DFT results

orthorhombic TlSbF8 (Amm2, No. 38) / r²SCAN / volume: 13.7 Å³/atom
monoclinic HfZrMo4O16 (C2, No. 5) / r²SCAN / lattice constant a: 11.50 Å / lattice constant b: 7.858 Å / lattice constant c: 7.455 Å / density: 5.305 g/cm³ / mean distance to the nearest neighbour: 1.829 Å / β of the conventional cell: 122.3 °
cubic RhCo3N (Pm-3m, No. 221) / PET-OMat-S (machine-learned potential) / formation energy: 0.04 eV/atom
rhombohedral Ga3AlPSb3 (R3m, No. 160), +1% biaxial strain in the (0001) plane, other dimensions held / r²SCAN / mean distance to the nearest neighbour: 2.561 Å / shortest distance from Al to its first shell of neighbours: 2.370 Å / longest distance from Al to its first shell of neighbours: 2.646 Å
tetragonal W2MnPtNi2 (P4mm, No. 99), -1.6% biaxial strain in the (100) plane / r²SCAN / density of states within about 0.4 eV of the Fermi level: 0.759 states/eV per atom / largest spin moment on one atom: 3.333 μB
tetragonal TiRu2Ni (P4/mmm, No. 123), on the lattice of WRu2Ni / rMS-RPBEl / magnetic moment: 0.00 μB/atom
tetragonal Y5CoAu4 (P4/mmm, No. 123) / PBEsol+DMFT / largest lasting moment of a d shell in the paramagnet: 0.727 μB / largest instantaneous moment of a d shell: 1.586 μB / mass enhancement of the quasiparticles: 1.527
Ba2Pd6GeAs (R-3m) / HSE06 / theoretical band gap: 0.00 eV